* CuAuK₄AsP (Cm, monoclinic): SCAN (remark: doubtful: it includes the strain energy of another functional's geometry) energy relative to the composition-weighted average of K₄AuCuAs₂ and K₄AuCuP₂ in their C2/m forms 0.658 meV/atom